We ran transition-state theory with Eckart tunneling on PBE0-D3(BJ)//ωB97X-D3(BJ) on the homogeneous gas reaction in which GeH3CH2CH3 and Zn(C2H5)2 swap ligands to yield GeH2(CH2CH3)2 and ZnH(C2H5) (remark: not checked against measurements) and found that its common logarithm of the high-pressure limiting rate coefficient in cm³ molecule⁻¹ s⁻¹ at 100 °C is -34.0, its common logarithm of the high-pressure limiting rate coefficient in cm³ molecule⁻¹ s⁻¹ at 200 °C is -30.2, its common logarithm of the high-pressure limiting rate coefficient in cm³ molecule⁻¹ s⁻¹ at 300 °C is -27.7 and its common logarithm of the high-pressure limiting rate coefficient in cm³ molecule⁻¹ s⁻¹ at 400 °C is -25.9.

When dissolved Cr in iridium oxide IrO2 (P4_2/mnm) (element-rich limits at μ_i = μ_i(pure element) or where a vacancy formation energy reaches zero, other compounds neglected) is calculated with optB86b-vdW on r2SCAN geometries (remark: not checked against measurements), the activation energy for interstitial diffusion at equilibrium under Ir-rich conditions, referenced to the most stable site is 4.82 eV and the activation energy for interstitial diffusion at equilibrium under O-rich conditions, referenced to the most stable site is 7.65 eV.

When the reaction O-H* + GaMe3 → O-GaMe2* + CH4 (first ligand exchange) on α-Al2O3(0001) after chlorination, bearing 5.1 terminal Cl and 5.1 bridging OH per nm² (cell cross-section 1.37 nm² parallel to the surface) is calculated with RPBE//r2SCAN+rVV10 (remark: not checked against measurements), the ΔE_ads before reaction (negative if bound) is 0.67 eV.

When an intermediate in the homogeneous gas-phase conversion of IrF5I and HI into IrF4I2 and HF via protolysis (S = 3/2, reacting bonds limited to Ir-F (old) and H-F (new)) is calculated with PW6B95-D3(BJ)//ωB97X-D3(BJ) (remark: not checked against measurements; strong spin-orbit coupling is left out), the enthalpy relative to the separated reactants at 298 K is -94.5 kJ mol⁻¹.